Formula & Space group & System & Method & Remark & Result \\
\hline
Ag2 Ge1 Hg1 S4 & Pc, no. 7 & $\mathrm{Li_{Hg}}$, under the most favorable growth conditions for the defect & r²SCAN with HSE06 band edges & further charges may be stable & defect formation energy ΔH$_{D}$,q (q = -1, E$_{F}$ = E$_{V}$) 0.83 eV \\
Be2 Mg1 Te3 & Cc, no. 9 & $\mathrm{I_{Te}}$, site at 0.36 0.4 0.1, multiplicity 4, Wyckoff letter a & HSE06 & further charges may be stable & (+/−) CTL above the VBM 2.41 eV; (+/−) CTL below the CBM 0.34 eV \\
NaAg2IrBr8 & P-1 & - & r²SCAN+rVV10 & - & atomic volume 27 A^3/atom \\
Ag1 Br6 O2 Os2 & Cm, no. 8 & - & r²SCAN+rVV10 & - & NN Os–O separation 1.83 Å; NN Os–Br separation 2.48 Å; NN Ag–Br separation 2.72 Å \\
cubic double perovskite Ba$_{2}$ScTaO$_{6}$ & - & $\mathrm{Mg_{Sc}}$ & r²SCAN with HSE06 band edges & - & zero-phonon line for electron capture in charge state 0 4.10 eV; d$_{FC}$ (electron capture, initial charge state 0) 1.13 eV; mean phonon energy E$_{ph}$ for capture of an electron by the 0 charge state 50 meV; HR factor S, lower limit (e⁻ capture, charge state 0) 22.6; classical barrier for nonradiative electron capture in the 0 charge state 1.96 eV; E$_{em}$ (radiative e⁻ capture, initial charge 0) 2.97 eV \\
KDyS2 & R-3m & Zr on Dy's site & r²SCAN+rVV10 with HSE06 band edges & further charges may be stable & number of unpaired spins in the +1 charge state (4f electrons not counted) 0.00; number of unpaired spins in the 0 charge state (4f electrons not counted) 1 \\
α-alumina & - & $\mathrm{Zn_{i}}$ & HSE06 & - & (2+/0) CTL above the VBM 6.58 eV; (2+/0) CTL below the CBM 1.51 eV; (0/2−) CTL above the VBM 7.55 eV; (0/2−) CTL below the CBM 0.54 eV \\
(0001)-oriented Fe1 Ge1 Sc1 surface & P$\bar{6}$2m, no. 189 & Fe$_{3}$Ge$_{2}$-terminated, with Sc$_{3}$Ge beneath & r2SCAN & - & work function Φ 4.8 eV \\
m-hafnium oxide & - & ($\mathrm{Al_{Hf}}$ + $\mathrm{F_{O}}$) complex & PBE0 & the host may rearrange around Al_Hf–F_O(+2) & (2+/+) CTL above the VBM 0.62 eV \\
(10$\bar{1}$2)-oriented Bi1 O6 Sb1 Ti1 surface & P$\bar{3}$1c, no. 163 & terminated by 2 O, with 2 O and TiSb beneath, from the bulk band edges & HSE06 & - & valence band maximum below the vacuum level 7.1 eV \\
(0001)-oriented Ba5 Ga5 Sn1 surface & P$\bar{6}$m2, no. 187 & Ba-terminated, with BaGa beneath & r2SCAN & - & work function Φ 2.3 eV \\
Ba2 O6 Pt1 Zr1 & Fm$\bar{3}$m, no. 225 & $\mathrm{La_{Ba}}$ & DD-RSH-CAM & further charges may be stable & (+/0) CTL above the VBM 3.26 eV; (+/0) CTL below the CBM 1.03 eV \\